{"formula": "AsAu2S4Sb", "sg": "No. 1", "case": "-1% biaxial strain in the (010) plane", "xc": "r²SCAN", "energy relative to the unstrained cell [meV/atom]": 0.463, "mean in-plane stress, positive in tension [GPa]": -0.290}
{"formula": "Cd6HgTe7", "sg": "R3m", "xc": "SCAN", "computed band gap [eV]": 0.36}
{"formula": "BaB2HfO6", "sg": "R-3", "case": "+1% uniaxial strain along [11-20]", "xc": "HSE", "computed band gap [eV]": 6.61}
{"formula": "Nb2PtS8Ti", "sg": "No. 156", "case": "-1.2% biaxial strain in the (0001) plane", "xc": "HSE06+D3(BJ)", "density of states within about 0.4 eV of the Fermi level [states/eV per atom]": 0.269, "energy relative to the unstrained cell [meV/atom]": 3.469, "mean in-plane stress, positive in tension [GPa]": -2.724}